{"formula": "HfSiC2", "sg": "No. 186", "xc": "PBE", "conduction-band effective mass [m₀]": 0.33}
{"formula": "B6P5N", "sg": "No. 8", "case": "[100]–[010] shear strain: +4.5%", "xc": "r²SCAN+rVV10", "conduction-band effective mass [m₀]": 0.36}
{"formula": "ZrSn3O8", "sg": "No. 3", "xc": "PBE", "conduction-band effective mass [m₀]": 0.30}
{"formula": "Mg2Cd2HgS5", "sg": "No. 156", "case": "in the Mg2Cd2HgSe5 lattice", "xc": "PBE", "conduction-band effective mass [m₀]": 0.12}
{"formula": "Ga2Al3P2As3", "sg": "No. 44", "case": "(100)-plane biaxial strain: -3%, cell clamped out of plane", "xc": "PBE", "conduction-band effective mass [m₀]": 0.34}
{"formula": "In3GaN4", "sg": "No. 12", "case": "under biaxial strain of -1.6% in the (001) plane", "xc": "PBE", "remark": "doubtful", "conduction-band effective mass [m₀]": 0.10}
{"formula": "Y6AlN7", "sg": "No. 12", "xc": "PBE", "remark": "doubtful", "conduction-band effective mass [m₀]": 0.22}
{"formula": "wurtzite BN", "case": "under biaxial strain of +1.6% in the (11-20) plane", "xc": "GLLB-SC", "conduction-band effective mass [m₀]": 0.43}
{"formula": "Cs2Pt3S2Se2", "sg": "No. 42", "case": "under biaxial strain of +1% in the (001) plane", "xc": "PBEsol", "remark": "doubtful", "conduction-band effective mass [m₀]": 1.00}
{"formula": "HgZn3S4", "sg": "P3m1", "case": "+1.5% biaxial strain in the (0001) plane", "xc": "PBEsol", "conduction-band effective mass [m₀]": 0.11}
{"formula": "LaBiIn2O6", "sg": "P-3m1", "xc": "PBEsol", "conduction-band effective mass [m₀]": 0.58}
{"formula": "Cu2InAlO4", "sg": "No. 12", "xc": "PBE+U", "conduction-band effective mass [m₀]": 0.42}
{"formula": "MgSn2TeO6", "sg": "No. 225", "xc": "LDA", "conduction-band effective mass [m₀]": 0.48}
{"formula": "CsAlSeTe", "sg": "No. 69", "case": "uniaxial [010] strain of -1.5%", "xc": "PBE", "conduction-band effective mass [m₀]": 0.45}
{"formula": "ZrSi5N8", "sg": "No. 82", "case": "in the GeSi5N8 lattice", "xc": "PBE", "conduction-band effective mass [m₀]": 1.04}
{"formula": "In3AlGa2P6", "sg": "No. 157", "xc": "PBE+D4", "conduction-band effective mass [m₀]": 0.12}